First-principles data

With HSE06, we obtain for the (101) surface of tetragonal Mg2 Nb1 Pd3 (space group P4/mmm, tetragonal) (slab thickness = 14.1 Å) (remark: doubtful: it includes the strain energy of another functional's geometry) a surface energy per unit area of 1.64 J m-2.

Calculations on the (100) surface of monoclinic Ag5 Al6 (space group C2/m, monoclinic) (slab thickness = 9.3 Å) with MS0 (remark: doubtful: it includes the strain energy of another functional's geometry) yield a surface energy per unit area of 0.95 J m-2.

Calculations on the (101) surface of tetragonal Rh1 Sb2 Ti5 (space group I4/mcm, tetragonal) (slab thickness = 6.9 Å) with HSE06 (remark: doubtful: it includes the strain energy of another functional's geometry) yield a surface energy per unit area of 1.68 J m-2.

Calculations on the (110) surface of tetragonal Ag1 In2 Sc3 (space group P4/mmm, tetragonal) (slab thickness = 7.1 Å) with PBEsol yield a surface energy per unit area of 1.20 J m-2.

Calculations on the (001) surface of tetragonal Al1 O6 Ta2 (space group P4₂/mnm, tetragonal) (slab thickness = 4.5 Å) with r2SCAN yield a surface energy per unit area of 2.87 J m-2.

With HSE12s+SOC, we obtain for the (101) surface of tetragonal As1 Au1 Zr4 (space group P4/mcc, tetragonal) (slab thickness = 8.4 Å) (remark: doubtful: it includes the strain energy of another functional's geometry) a surface energy per unit area of 1.68 J m-2.

Calculations on the (11-20) surface of Ti4InSiC2 (space group P-6m2) (6.1 Å film) with SevenNet-0 (machine-learned potential) yield a surface energy per unit area of 1.90 J m-2.

Calculations on the (001) surface of orthorhombic Ag5 Sc6 Sn1 (space group Immm, orthorhombic) (slab thickness = 14.4 Å) with HSE06 (remark: doubtful: it includes the strain energy of another functional's geometry) yield a surface energy per unit area of 1.28 J m-2.

Calculations on the (101̄0) surface of hexagonal Ga1 Ir1 V1 (space group P6̄2m, hexagonal) (slab thickness = 18.6 Å) with r2SCAN+rVV10 (remark: doubtful: the cells may be in different spin or electronic states, so their differences needn't come from the stated change) yield a surface energy per unit area of 2.85 J m-2.

With r2SCAN, we obtain for the (100) surface of Pd4AuIn (space group C2/m) (16.8 Å film) a surface energy per unit area of 1.57 J m-2.

With MACE-MPA-0+D3(BJ) (machine-learned potential), we obtain for the (100) surface of orthorhombic Al1 As5 B1 Ga3 (space group Imm2, orthorhombic) (slab thickness = 5.8 Å) a surface energy per unit area of 0.80 J m-2.

With vdW-DF-C09, we obtain for the (010) surface of orthorhombic Al2 Cu1 Mg1 Pd2 Y3 (space group Amm2, orthorhombic) (slab thickness = 6.2 Å) (remark: doubtful: it includes the strain energy of another functional's geometry) a surface energy per unit area of 1.78 J m-2.

Calculations on the (10-10) surface of Ti2PtAl3 (space group P63/mmc) (4.5 Å film) with HSE06 (remark: doubtful: it includes the strain energy of another functional's geometry) yield a surface energy per unit area of 1.72 J m-2.

With r2SCAN, we obtain for the (010) surface of SrAuSbTe3 (space group P21/m) (8.8 Å film) a surface energy per unit area of 0.26 J m-2.

Calculations on the (110) surface of monoclinic Ag1 Au4 (space group C2/m, monoclinic) (slab thickness = 10.3 Å) with rMS-RPBEl (remark: doubtful: it includes the strain energy of another functional's geometry) yield a surface energy per unit area of 1.01 J m-2.

With PET-OMAD-S (machine-learned potential), we obtain for the (11-20) surface of Ti4SiC2S (space group P-6m2) (4.6 Å film) a surface energy per unit area of 2.54 J m-2.

With PET-MAD-S 1.6 (machine-learned potential), we obtain for the (100) surface of orthorhombic B1 Ga2 N2 P1 (space group Imm2, orthorhombic) (slab thickness = 6.4 Å) a surface energy per unit area of 1.20 J m-2.

With r2SCAN+SOC, we obtain for the (001) surface of PtSbAs (space group P21/c) (12.5 Å film) (remark: doubtful: it includes the strain energy of another functional's geometry) a surface energy per unit area of 0.84 J m-2.

With PET-OMat-S (machine-learned potential), we obtain for the (010) surface of GaAlAsSb (space group Pmc21) (14.4 Å film) a surface energy per unit area of 0.41 J m-2.

Calculations on the (110) surface of YSc2Al (space group P4mm) (4.7 Å film) with HSE06 (remark: doubtful: it includes the strain energy of another functional's geometry) yield a surface energy per unit area of 1.07 J m-2.

With MS1, we obtain for the (110) surface of TaCuZn2 (space group P4/mmm) (3.9 Å film) (remark: doubtful: it includes the strain energy of another functional's geometry) a surface energy per unit area of 1.76 J m-2.

Calculations on the (101) surface of tetragonal H2 Ra2 Te1 (space group I4/mmm, tetragonal) (slab thickness = 4.2 Å) with PBEsol yield a surface energy per unit area of 0.45 J m-2.

Calculations on the (010) surface of monoclinic O2 Sr1 (space group C2/c, monoclinic) (slab thickness = 3.8 Å) with r2SCAN yield a surface energy per unit area of 0.86 J m-2.

Calculations on the (101̄1) surface of trigonal Ag1 Mg6 Pt2 (space group P3̄m1, trigonal) (slab thickness = 3.6 Å) with PBEsol yield a surface energy per unit area of 1.04 J m-2.